Calculated properties

Mo (space group No. 229), Cu_Mo–P_Mo defect pair, separated by 3.29 Å, their lattice sites by 3.15 Å, 4 host atoms adjacent to both, 108-site supercell by r²SCAN (remark: this method missed its lab check on indium's pairs in Cu and Ag) => pair binding energy (positive when binding is favorable) 0.140 eV
NH2/NH-terminated β-Si3N4(0001) (6.0 NH2 nm⁻², 6.0 NH nm⁻²), band of the Si-N stretch of NH2 bonded to Hf and Si (3 modes per cell) at the reacting site before the step N-H* + N-Hf(NH2)3* → (N)2Hf(NH2)2* + NH3 (earlier: HfCl4 binds at N-H and loses Cl as HCl, then NH3 replaces the grafted group's Cl with NH2, releasing HCl (three times)), supercell cross-section 1.5 nm² by r2SCAN+rVV10 (remark: such values missed their lab check in r2SCAN+rVV10) => intensity-weighted harmonic frequency ΣI_iω_i/ΣI_i 791 cm-1, ν̃_harm with H replaced by ²H 706 cm-1
C vacancy near the nitrided SiO2/4H-SiC interfaces on both polar faces, 1.3 Å into the 4H-SiC from interface 1, the Si face, (0001), of 4H-SiC against nitrided SiO2, at a site bonded to 4 Si by HSE06 (remark: one site in one model; this method missed its lab check) => (-1/-2) charge transition level above the a-SiO2 VBM 5.67 eV, trap depth below the conduction band of amorphous SiO2, -1/-2 transition 1.80 eV
Mn substituting for Si at the coincidence interface of Si-terminated NiSi2(111) with O-terminated α-quartz SiO2(0001), one solute atom per 0.88 nm², matched at 7:4 surface cells, rotated by 19.1°, SiO2 strained by 2.4% and 2.4% by r²SCAN (remark: not checked against measurements; an idealized interface, with no sites tried inside the SiO2; the partner has distorted) => E_seg,min (from a substitutional site in bulk NiSi2, negative if bound) 0.54 eV
the reaction cyclo[C(CH)CHCHCHCH]* → cyclo[C(C)CHCHCHCH]* + H* on Rh(100) by harmonic transition-state theory on optB88-vdW//rev-vdW-DF2 (remark: the same calculation in rev-vdW-DF2 missed its lab check on barriers) => 200 °C forward rate constant, log10(k/s⁻¹) 7.6, 300 °C forward rate constant, log10(k/s⁻¹) 8.6, 400 °C forward rate constant, log10(k/s⁻¹) 9.3, log10 of the reverse rate coefficient in s⁻¹ per surface site at 300 °C, for unit coverages of the reacting species 7.4
low-cristobalite SiO2(101) carrying 4.9 single (Q³) SiOH groups per 100 Å², reaction O-H* + SiCl4 + pyridine → O-SiCl3* + pyridine·HCl (first ligand exchange), slab area 1.63 nm² per cell by r2SCAN+rVV10 => newly formed Si–O bond distance in the final state 1.60 Å
V_O defect in the interface region of a-La2O3 on a-HfO2, z = 0.4 Å into a-HfO2 (z = 0 at interface 2), bonding neighbors: 3 Hf, 1 La by HISS (remark: one site in one model; a metastable level in HSE06; not converged with the cell's size; a lower structure may be missing; the same calculation in HSE06 missed its lab check) => (+2/+1) charge transition level above the a-La2O3 VBM 4.32 eV
gaseous Pt(CO)3(py)⁺, doublet, cation of: tricarbonyl(pyridine)platinum by ωB97X-D3(BJ) => length of the shortest bond between central Pt and ligand C 1.954 Å, max. central atom-ligand distance d(Pt-C) 2.005 Å, R_Pt–N 2.170 Å, smallest angle subtended at platinum by two bonded carbon atoms 95 deg, maximum C–Pt–C valence angle 156 deg, min ∠C-Pt-N 89 deg
aqueous-phase scission of the silicon–nitrogen bond in SiF3-N(CH3)SiH3 (a molecular model for SiCN) by the F⁻ ion, 1 M etchant, 3 more waters treated explicitly, associative channel by DLPNO-CCSD(T)/CBS//B3LYP-D4 plus ωB97M-V/SMD solvation (remark: this method missed its lab check) => G_rel of the reactant complex (RC) at 25 °C, with the infinitely separated reactants set to zero 39.9 kJ mol⁻¹, relative Gibbs energy of intermediate 1 (adduct, 25 °C, separated reactants = 0) -17.2 kJ mol⁻¹, Gibbs energy at 25 °C of the second transition state, where the silicon–oxygen bond forms, referenced to infinitely separated reactants 17.7 kJ mol⁻¹, relative Gibbs energy of the adduct INT2 (25 °C, separated reactants as zero) 17.0 kJ mol⁻¹, Gibbs free energy of TS3 (2 H transfers) relative to the separated reactants at 25 °C 27.6 kJ mol⁻¹, Gibbs free energy of the third intermediate (adduct) relative to the separated reactants at 25 °C -46.9 kJ mol⁻¹
bixbyite In2O3 (space group No. 206), nickel interstitial (Ni(i)), N_defect = 1e20 cm^-3, charge state +4, free-carrier scattering omitted by r2SCAN + T-matrix and Boltzmann transport (remark: this method missed its lab check on dopants that give free carriers; the defect's scattering is probably a little low) => κ_lat at 300 K with defect-induced IFC changes alone (defect mass set to zero) 7.93 W m⁻¹ K⁻¹
Y at the Σ13 (320) symmetric tilt grain boundary about [001] in fcc Cu, preferred segregation site, areal solute density 1/0.69 nm⁻² by r²SCAN => shortest Y-Cu distance from the solute 2.77 Å, Bader charge of the yttrium solute 1.64 e, atomic volume of the Y solute (Voronoi) 15.9 Å³
amorphous HfO2 with 6.7 F per nm², with adsorbed N2O, non-dissociative adsorption, θ = 0.84 nm⁻² by r2SCAN+rVV10 (remark: one small patch, and a learned potential made the glass; the surface is metastable, as it has a lower form) => net QTAIM charge of the adsorbate 0.04 e, adsorbate-induced shift of the vacuum level -0.36 eV
amorphous indium gallium zinc oxide with an atomic ratio of In:Ga:Zn = 1:1:4, Zn atom (bonded to 4 O; to 5 O without the defect; 2.42 Å from the defect) at an O vacancy holding two H (charge +2; as one H on metal and a hydroxyl; the missing O was bonded to 1 In, 1 Ga and 2 Zn; nearest metals Ga at 1.9 Å, Zn at 2.0 Å, In at 2.6 Å, Ga at 3.3 Å and Zn at 3.5 Å) by r²SCAN (remark: such values missed their lab check; a learned potential made the glass; the structure isn't a minimum in HSE06) => C_Q(⁶⁷Zn) -17.1 MHz, asymmetry parameter of the nuclear quadrupole interaction 0.77
interstitial H atom close to the interface between SiO2 and Si(001) (model no. 2), 1.1 Å into the Si from interface 1, bonded to 2 Si at charge +1, bonded to 1 Si at charge -1 by HSE06 (remark: one site in one model; includes a wider rearrangement of the stack; its depth differs with its charge; this method missed its lab check; includes rebonding) => ΔQ between the relaxed geometries of charge states +1 and -1 5.7 amu^½ Å
amorphous GaZnO_x (Ga/Zn = 5/1), O atom (neighbours Zn at 1.89 Å (which has 3 O), Ga at 1.91 Å (5 O), Ga at 1.94 Å (6 O)), no defects, quench #6, broadening = 1 eV, energy calibrated to expt. ZnO peak by LAK with a full core hole on r2SCAN geometries (remark: not checked against measurements; a learned potential made the glass) => O K-edge absorption cross section at the 1st of 4 peaks 0.95 Mb, σ_peak (O K-edge, 2nd of 4 peaks) 0.76 Mb, O K-edge absorption cross section at the 3rd of 4 peaks 0.80 Mb, oxygen K-edge X-ray absorption cross section at peak 4 of 4 0.31 Mb
Mg1 O1, nitrogen substituting for oxygen (N(O)), total magnetic moment 0 μB for q = +3 and 1 μB for q = +2 by HISS (remark: it has rearranged away from the named sites; one charge is never the lowest (negative U)) => mass-weighted atomic displacement between the relaxed +3 and +2 charge states 5.15 amu^½ Å, largest shift in atomic position between the relaxed +3 and +2 charge states 0.86 Å